Computed values

Within HSE06, Cu₂CdSiSe₃Te (Cm) is found to have a ΔEf of -0.5 eV atom⁻¹.
lanthanum lutetium oxide (P6̄m2) was studied in r2SCAN, where its frequency of the lowest Γ-point optical mode (negative values denote imaginary frequencies) equals 80.51 cm-1, its mean phonon thermal conductivity κph at a temperature of 300 K equals 11.73 W/m·K, its phonon thermal conductivity κph in the plane normal to c at 300 K equals 9.624 W/m·K, its c-axis phonon thermal conductivity κph at T = 300 K equals 15.95 W/m·K and its direction-averaged lattice contribution to the thermal conductivity at 300 K with every element isotopically pure equals 11.74 W/m·K.
Ag₂TeF₆ (P3̄1m) was studied in r2SCAN (remark: doubtful: it relaxed to a cell whose proportions differ from the given one's by over 8%), where its calculated VBM–CBM gap equals 2.0 eV.
CdHgZn₂S₄ (Cm) (at 6 GPa) was studied in HSE06 (remark: without LO-TO splitting), where its highest Γ-point phonon frequency equals 351 cm-1.
Within PBEsol, RbErTe₂ (R3̄m) (remark: doubtful) is found to have a cell length c of 25.39 Å.
Within MS-PBEl, Mg₂Hg₂S₃Te (Cmmm) is found to have a ΔEf of -0.6 eV atom⁻¹.
GdYIr3Ga (R3m) was studied in r2SCAN, where its total magnetic moment per atom equals 1.2 μ_B/atom.
CaScAu2Ga2 (P-3m1) (at 8 GPa) was studied in PET-OMAD-S (machine-learned potential), where its frequency of the lowest Γ-point optical mode (negative values denote imaginary frequencies) equals 74.12 cm-1.
MgHgO2 (R-3m) (+2.4% uniaxial strain along [0001], other dimensions held) was studied in vdW-DF-C09, where its E(ε) − E(0) equals 9.275 meV atom⁻¹ and its uniaxial normal stress (compression negative) equals 9.023 GPa.
CaCuTeF (P4/nmm) (-0.75% biaxial strain in the (001) plane) was studied in HSE06, where its calculated VBM–CBM gap equals 2.7 eV.
Within PBEsol, Ag2HgSiOTe3 (Cm) is found to have a frequency of the lowest Γ-point optical mode (negative values denote imaginary frequencies) of 12.83 cm-1.
Within HSEsol, AgAuIn₂ (Amm2) (on the lattice of AgZnIn2) is found to have a calculated VBM–CBM gap of 0.0 eV.
CaScCu₂Si₂ (P3̄m1) was studied in SevenNet-0 (machine-learned potential), where its frequency of the lowest Γ-point optical mode (negative values denote imaginary frequencies) equals 105.6 cm-1.
Mo₂SSe₂Te (R3m) (-1.2% biaxial strain in the (0001) plane) was studied in r²SCAN+D3(BJ), where its frequency of the lowest Γ-point optical mode (negative values denote imaginary frequencies) equals 27.12 cm-1.
MgHg₂Zn₃S₆ (P3m1) (at 2 GPa) was studied in evGW0@r²SCAN, where its calculated Eg^dir equals 2.022 eV.
Within N12, HfSSe (P3m1) (at 0.5 GPa) is found to have a calculated VBM–CBM gap of 0.3 eV.